DFT results

When the reaction O-H* + Al(iBu)3 → O-Al(iBu)2* + isobutane (Al(iBu)3 = triisobutylaluminium) on a-SiO2 (4.1 OH/nm²) (1.45 nm² slab cell, gas phase at 10 Pa) is calculated with transition-state theory on ωB97M-V//r2SCAN+rVV10 (remark: r2SCAN+rVV10 missed its lab check on sticking probabilities; one patch of a glass that a learned potential made; the adsorbed and transition states count from slightly different forms of the surface; the reference surface relaxed to a lower form; the slab has a lower form), the log10 of the net rate per site in s⁻¹ at 150 °C, for this reaction in the absence of competing ones is 4.3, the log10 of the net rate per site in s⁻¹ at 250 °C, for this reaction in the absence of competing ones is 4.2, the log10 of the net rate per site in s⁻¹ at 350 °C, for this reaction in the absence of competing ones is 3.9 and the log10 of the net rate per site in s⁻¹ at 450 °C, for this reaction in the absence of competing ones is 3.1.
We ran PBEsol ΔSCF on HSE06+D3(BJ) geometries on a Hf atom (bonded to 6 O at 1.95 to 2.43 Å; 2.0 Å from the defect's centre; 2.2 Å into the amorphous HfO2 from the interface) at an O dangling bond (backed by two Hf) (charge -1; 1.2 Å into the amorphous HfO2 from the interface) in a stack of a-HfO2 on monolayer WS2 (remark: atoms' shifts narrowly missed their lab check; one small model of the interface; the frozen core made Hf's shifts 21% too large in test molecules) and found that its E_B(Hf 4f, with defect) − E_B(Hf 4f, same atom without defect) is -0.51 eV, its initial-state component of the Hf 4f CLS vs. the same atom in the defect-free cell is -0.50 eV and its screening part of the defect-induced Hf 4f core-level shift (same atom, with vs. without the defect) is -0.01 eV.